formula; space group; case; lab value; theory; result
Pb3Hf2TiO9; Pm; -; -; TPSS; formation energy -2.5 eV/atom
monoclinic NaAuH2O2; Pm; external pressure of 8 GPa; -; PBE; volume 10 Å³/atom
hexagonal WSnSe4; P-6m2; at the lattice parameters of WSnS4; -; rev-vdW-DF2; "mean distance to the nearest neighbour 2.613 Å; mean distance from the Se site to its 3 nearest neighbours 2.613 Å"
alpha-cristobalite SiO2; P4_12_12; -; a = 4.971, c = 6.928 Å (α-cristobalite), density = 2.26 g/cm³ (cristobalite, X-ray density, phase in fly ash sintered at 1200 C, X-ray diffraction); PBEsol; "lattice constant a 5.047 Å; lattice constant c 7.037 Å; density 2.226 g/cm³; mean distance to the nearest neighbour 1.620 Å; shortest distance from Si to another atom 1.620 Å"